WC gives TlCuBrI (space group P3m1) (remark: without LO-TO splitting) a highest zone-center phonon frequency of 163 cm⁻¹.

PBEsol predicts that Y5AgSe8 (space group I-4) (remark: doubtful) has a hole mass (harmonic mean over directions) of 1.840 m_e.

r2SCAN predicts that Ca2Ti2SnO8 (space group C2/m) (-1.5% uniaxial strain along [001]) (remark: doubtful) has a hole mass (harmonic mean over directions) of 2.495 m_e.

Experimentally, unstrained In2Te3 (α, F-43m) has a band gap of 1.1 eV (298 K). LDA gives Bi2Te3-type diindium tritelluride (space group R-3m, No. 166) (under +4.5% shear between [1-100] and [11-20]) a calculated band gap of 0.0 eV.

r2SCAN predicts that CaCu4In2Sn (space group R-3m, No. 166) (remark: without LO-TO splitting) has a highest zone-center phonon frequency of 213 cm⁻¹.

HSE06 gives MnNiRhTa (space group I-4m2, No. 119) (uniaxially strained by +1.5% along [001]) (remark: doubtful: it relaxed to a cell whose proportions differ from the given one's by over 8%) a volume of 14 Å³ per atom.

G0W0+BSE predicts that CoCl3 (space group C2/m) has a median energy of the optical transitions of 7.963 eV.

PBEsol gives CuGe2NiSc (space group I-4m2, No. 119) (constrained to the YCuNiGe2 lattice) a mean distance to the nearest neighbour of 2.513 Å and a mean distance from the Sc site to its 16 nearest neighbours of 3.137 Å.